Computed values

r2SCAN+rVV10//rev-vdW-DF2 gives RhCl(PF3)(a) → Rh(PF3)(a) + Cl(a) on the Rh(111) facet (remark: this method puts whole depositions too far uphill; the slab's lower magnetic state isn't used) a reaction energy with each species adsorbed separately of 0.40 eV.
r2SCAN meta-GGA predicts that a Zn atom (neighbours O at 1.85, 1.96, 1.98 and 2.33 Å; nearest metal In at 2.70 Å; 2.7 Å from the defect) at an O vacancy (charge +2; the missing O was bonded to 3 In and 1 Zn; nearest metals In at 2.4 Å, In at 2.5 Å, Zn at 2.7 Å, In at 2.9 Å and Zn at 3.1 Å) in amorphous In-Ga-Zn oxide (In:Ga:Zn = 5:1:6) (remark: not checked against measurements; a learned potential made the glass; without the cell's charged background, about 0.2 eV higher per unit of positive charge; with the core hole its sign may differ) has an initial-state Zn 1s core-level shift (CLS) from the mean Zn binding energy in the defect-free film of 0.72 eV and an initial-state contribution to the Zn 1s binding energy shift, referenced to the same atom with no defect present of 0.71 eV.
r2SCAN meta-GGA predicts that interstitial oxygen at an asymmetric 77° grain boundary in hexagonal close-packed ruthenium, boundary planes (9 -5 -4 -3)/(-3 8 -5 -7) (site ranked 47 of 116 from the most stable by a learned potential, 1.09 solute atoms per nm²) (remark: not checked against measurements) has an impurity segregation energy from the most stable site in the ruthenium bulk (negative if the impurity is bound) of -1.03 eV.
B2GP-PLYP-D3(BJ)//ωB97X-D3(BJ) predicts that the gas-phase dissociative ionization e⁻ + CoCp(PH3) → CoCp⁺ + PH3 + 2 e⁻ (remark: not checked against measurements) has a thermodynamic threshold energy at 0 K of 8.77 eV.